r2SCAN+rVV10 gives a surface Ge atom (bonded to 2 Cl, Si and Ge; 2.1 Å below the adsorbate-free surface's top heavy atom) beside intact adsorbed O2 on (100)-oriented Si0.5Ge0.5 in the 2×1 dimer reconstruction with one chemisorbed Cl at every dimer atom (surface coverage 0.82 nm⁻²) (remark: one random arrangement of the alloy; at best metastable, as a reacted form is lower; a bond of the surface opens) a shortest bond length Ge-Cl of 2.13 Å, a longest bond length Ge-Cl of 2.58 Å, a bond length Ge-Si of 2.41 Å and a bond length Ge-Ge of 2.43 Å.